## intermetallic VIr in Pm-3m
DFT (r2SCAN) results
net magnetic moment: 0.95 μB per atom

## cubic perovskite CsCaBr3 in Pm-3m, +1% uniaxial strain along [001], other dimensions held
PBE0 results
calculated smallest direct gap: 6.658 eV

## intermetallic ScCu4In in F-43m
hybrid DFT (HSE06) results
remark: doubtful: it includes the strain energy of another functional's geometry
formation energy: -0.31 eV per atom

## zinc tin lead antimonide Zn2SnPbSb4 in I-4, at 3 GPa
optPBE-vdW results
volume: 31.7 Å³ per atom

## K2MgBrClI2 in Immm
DFT-PBEsol results
volume: 33.0 Å³ per atom

## Ge8SiC in Imm2
DFT-PBEsol results
volume: 20.1 Å³ per atom

## Al2AsSb in P3m1
DFT-PBEsol results
remark: without LO-TO splitting
highest zone-center phonon frequency: 354 cm⁻¹

## SrCaMgAsP in Cmc21
DFT (r2SCAN) results
density: 3.346 g/cm³
mean distance to the nearest neighbour: 2.790 Å
lattice constant a: 4.337 Å
lattice constant b: 16.95 Å
lattice constant c: 6.965 Å
mean distance from P to its 6 nearest neighbours: 2.882 Å

## InAlPAs in R3m, +3% biaxial strain in the (0001) plane
GFN1-xTB (tight binding) results
energy relative to the unstrained cell: 14.83 meV/atom
mean in-plane stress, positive in tension: 3.216 GPa

## CsAg2RhF6 in R-3, +1.6% uniaxial strain along [11-20]
DFT (r2SCAN) results
volume: 17.7 Å³ per atom

## MgSc2CSn in P4/mmm
DFT (r2SCAN) results
remark: doubtful
resistivity at 300 K: 23.3 μΩ cm

## BeCdSi2As4 in I-4, -1.5% uniaxial strain along [001]
TPSSh results
volume: 21.4 Å³ per atom

## Rb2LaBiS4 in P2/m
PET-OMAD-S (machine-learned potential) results
shear modulus (Hill average): 20.25 GPa
Young's modulus (Hill average): 51.60 GPa
highest zone-centre vibration of the computed cell: 225.4 cm⁻¹
Poisson's ratio (Hill average): 0.274
longitudinal speed of sound in a polycrystal: 3.738 km/s
transverse speed of sound in a polycrystal: 2.086 km/s

## intermetallic SrMgAg2In2 in P-3m1
PET-MAD-S 1.6 (machine-learned potential) results
volume: 24.6 Å³ per atom

## intermetallic HfZn3 in P4/mmm
vdW-DF3-opt2 results
remark: doubtful
mean Fermi velocity: 6.637 10⁵ m/s

## cadmium titanate in Cmc21, on the lattice of ZnTiO3
DFT-PBEsol results
lowest optical phonon at the zone centre (negative if imaginary): 76.90 cm⁻¹
mean electronic relative permittivity: 6.802
long-wavelength refractive index (mean over directions): 2.608

## half-Heusler NbIrGe
HSE12s results
calculated band gap: 1.36 eV

## cesium gallium selenide CsGaSe2 in C2/c, at 1.5 GPa
MACE-MPA-0 (machine-learned potential) results
volume: 33.2 Å³ per atom

## Hf3S2Se2Te2 in P3m1
rVV10 results
density of states within about 0.2 eV of the Fermi level: 0.233 states/eV per atom

## MgB2C2 in Pnnm
hybrid DFT (HSE06) results
calculated smallest direct gap: 2.618 eV

## intermetallic MoPt3Cu2 in P4/mmm
optB88-vdW results
formation energy: -0.24 eV per atom

## CdAlPSe in R3m, on the lattice of CdAlAsSe
DFT-PBEsol results
remark: without LO-TO splitting
highest zone-center phonon frequency: 363 cm⁻¹

## ZrOHI in R-3m
rVV10 results
volume: 16.4 Å³ per atom

## intermetallic MgScCu4 in F-43m, -1% uniaxial strain along [111]
SevenNet-l3i5 (machine-learned potential) results
lowest optical phonon at the zone centre (negative if imaginary): 90.25 cm⁻¹

## Sr2Ag2AsPO8 in Amm2, +2% uniaxial strain along [010]
DFT (r2SCAN) results
lowest optical phonon at the zone centre (negative if imaginary): 33.99 cm⁻¹
mean electronic relative permittivity: 3.278
long-wavelength refractive index (mean over directions): 1.810

## NaGaSe2 in I-42d
DFT (LDA) results
formation energy: -0.86 eV per atom

## intermetallic Mg3Ti2Ru in P4/mmm
DFT (LDA) results
formation energy: -0.14 eV per atom

## NbSbP2O10 in P4mm, +0.8% biaxial strain in the (001) plane
DFT (r2SCAN) results
lattice constant a: 6.493 Å
lattice constant c: 3.920 Å
density: 4.388 g/cm³
mean distance to the nearest neighbour: 1.628 Å
shortest distance from Nb to its first shell of neighbours: 1.779 Å
longest distance from Nb to its first shell of neighbours: 2.141 Å

## yttrium copper tin sulfide Y3CuSnS7 in P63
DFT-PBEsol results
calculated band gap: 1.53 eV

## AgLiCdO2 in P3m1
DFT-PBEsol results
volume: 12.8 Å³ per atom

## intermetallic HfZr2Pd in P4/mmm
BEEF-vdW results
formation energy: -0.35 eV per atom

## scandium indium gallium nitride Sc3In2GaN6 in P3m1
vdW-DF-C09 results
hole mass (harmonic mean over directions): 0.688 m_e